DFT results

Formula  Space group  Theory  Result
Sc5Sb2Se  Pnma  r2SCAN+rVV10  elongation of the equilibrium shape 1.09; flatness of the equilibrium shape 1.05; share of the equilibrium shape on its main form of face 38 %; mean surface energy of the equilibrium shape 1.197 J/m²; formation energy of a 5 nm particle -0.937 eV per atom; sphericity of the equilibrium shape 0.94
C1 N3 Sc8  R-3m  r²SCAN  elongation of the equilibrium shape 1; flatness of the equilibrium shape 1.132; mean surface energy of the equilibrium shape 1.33 J/m²; formation energy of a 5 nm particle -1.028 eV per atom
AlB2-type LuB2  -  r²SCAN  elongation of the equilibrium shape 1.07; flatness of the equilibrium shape 1; mean surface energy of the equilibrium shape 2.271 J/m²; formation energy of a 5 nm particle -0.566 eV per atom; sphericity of the equilibrium shape 0.93
Hf1 O6 Si2  C2/c  r²SCAN  elongation of the equilibrium shape 1.229; flatness of the equilibrium shape 1.02; share of the equilibrium shape on its main form of face 44 %; mean surface energy of the equilibrium shape 1.06 J/m²; formation energy of a 5 nm particle -3.141 eV per atom; sphericity of the equilibrium shape 0.86
S1 Sn3 Zr5  P63/mcm  r²SCAN  elongation of the equilibrium shape 1; flatness of the equilibrium shape 1.21; share of the equilibrium shape on its main form of face 50.3 %; mean surface energy of the equilibrium shape 1.55 J/m²; formation energy of a 5 nm particle -0.730 eV per atom; sphericity of the equilibrium shape 0.96
Ir1 Ni1 O4  Cmmm  r²SCAN  elongation of the equilibrium shape 1.09; flatness of the equilibrium shape 1.73; share of the equilibrium shape on its main form of face 41 %; mean surface energy of the equilibrium shape 1.194 J/m²; formation energy of a 5 nm particle -0.854 eV per atom
Ga1 N2 Ti4  Cmcm  r²SCAN  elongation of the equilibrium shape 1.11; flatness of the equilibrium shape 1.03; share of the equilibrium shape on its main form of face 50 %; mean surface energy of the equilibrium shape 2.03 J/m²; formation energy of a 5 nm particle -1.167 eV per atom; sphericity of the equilibrium shape 0.90
Sc5 Si6  Cmmm  r²SCAN  elongation of the equilibrium shape 1.1; flatness of the equilibrium shape 1.018; share of the equilibrium shape on its main form of face 43 %; mean surface energy of the equilibrium shape 1.19 J/m²; formation energy of a 5 nm particle -0.586 eV per atom; sphericity of the equilibrium shape 0.91
Al1 Cd1 Ga10 Hf4  P4mm  r2SCAN+rVV10  elongation of the equilibrium shape 1; flatness of the equilibrium shape 1.04; mean surface energy of the equilibrium shape 1.39 J/m²; formation energy of a 5 nm particle -0.176 eV per atom; sphericity of the equilibrium shape 0.93; share of the equilibrium shape on {001} 10.8 %
B2 Co3 Hf1  P6/mmm  r2SCAN+rVV10  elongation of the equilibrium shape 1.04; flatness of the equilibrium shape 1; share of the equilibrium shape on its main form of face 24 %; mean surface energy of the equilibrium shape 3.37 J/m²; formation energy of a 5 nm particle -0.247 eV per atom; sphericity of the equilibrium shape 0.98
TiNi3Al2  P-3m1  r²SCAN  elongation of the equilibrium shape 1; flatness of the equilibrium shape 1.02; mean surface energy of the equilibrium shape 1.89 J/m²; formation energy of a 5 nm particle -0.447 eV per atom
In3 S2 Te2  C2/m  r2SCAN+rVV10  elongation of the equilibrium shape 1.15; flatness of the equilibrium shape 1.05; share of the equilibrium shape on its main form of face 22 %; mean surface energy of the equilibrium shape 0.349 J/m²; formation energy of a 5 nm particle -0.446 eV per atom; sphericity of the equilibrium shape 0.92
Mg1 N3 Y4  P63/mmc  r²SCAN  elongation of the equilibrium shape 1; flatness of the equilibrium shape 1.27
C3 Ti1 Zr2  P-3m1  r²SCAN  elongation of the equilibrium shape 1; flatness of the equilibrium shape 1; share of the equilibrium shape on its main form of face 100 %; mean surface energy of the equilibrium shape 1.67 J/m²; formation energy of a 5 nm particle -0.751 eV per atom; sphericity of the equilibrium shape 0.81
Mo2 Ta5  C2/m  r²SCAN  elongation of the equilibrium shape 1.01; flatness of the equilibrium shape 1.01; mean surface energy of the equilibrium shape 2.84 J/m²; formation energy of a 5 nm particle 0.246 eV per atom; sphericity of the equilibrium shape 0.95
CaMgAu  Pnma  r²SCAN  elongation of the equilibrium shape 1.04; flatness of the equilibrium shape 1.04; share of the equilibrium shape on its main form of face 27 %; mean surface energy of the equilibrium shape 0.792 J/m²; formation energy of a 5 nm particle -0.539 eV per atom; sphericity of the equilibrium shape 0.95
Ba3 Co1 O5  I4/mcm  r²SCAN  elongation of the equilibrium shape 1.34; flatness of the equilibrium shape 1; share of the equilibrium shape on its main form of face 43 %; mean surface energy of the equilibrium shape 0.76 J/m²; formation energy of a 5 nm particle -2.305 eV per atom; sphericity of the equilibrium shape 0.93
orthorhombic CaZrO3  Pnma  r²SCAN  elongation of the equilibrium shape 1.04; flatness of the equilibrium shape 1.011; share of the equilibrium shape on its main form of face 43 %; mean surface energy of the equilibrium shape 1.36 J/m²; formation energy of a 5 nm particle -3.455 eV per atom; sphericity of the equilibrium shape 0.94
fcc Sr  -  r2SCAN+rVV10  elongation of the equilibrium shape 1; flatness of the equilibrium shape 1; mean surface energy of the equilibrium shape 0.381 J/m²
Al1 Fe3 Zr2  P63/mmc  r²SCAN  elongation of the equilibrium shape 1.01; flatness of the equilibrium shape 1; share of the equilibrium shape on its main form of face 30.1 %; mean surface energy of the equilibrium shape 2.25 J/m²; formation energy of a 5 nm particle -0.046 eV per atom; sphericity of the equilibrium shape 0.98
Ir1 La4 Se3  Cmmm  r2SCAN+rVV10  elongation of the equilibrium shape 1.02; flatness of the equilibrium shape 1.012; share of the equilibrium shape on its main form of face 63 %; mean surface energy of the equilibrium shape 0.78 J/m²; formation energy of a 5 nm particle -1.685 eV per atom; sphericity of the equilibrium shape 0.84
Zr2TcRh  Fm-3m  r²SCAN  elongation of the equilibrium shape 1; flatness of the equilibrium shape 1; mean surface energy of the equilibrium shape 2.274 J/m²; formation energy of a 5 nm particle -0.393 eV per atom; sphericity of the equilibrium shape 0.96
SrIr2  Fd-3m  r²SCAN  elongation of the equilibrium shape 1; flatness of the equilibrium shape 1; share of the equilibrium shape on its main form of face 45 %; mean surface energy of the equilibrium shape 1.357 J/m²; formation energy of a 5 nm particle -0.126 eV per atom; sphericity of the equilibrium shape 0.96
Ce1 Sb1 Se1  P4/nmm  r2SCAN+rVV10  elongation of the equilibrium shape 1; flatness of the equilibrium shape 1.067; share of the equilibrium shape on its main form of face 36 %; mean surface energy of the equilibrium shape 0.77 J/m²; formation energy of a 5 nm particle -1.489 eV per atom; sphericity of the equilibrium shape 0.94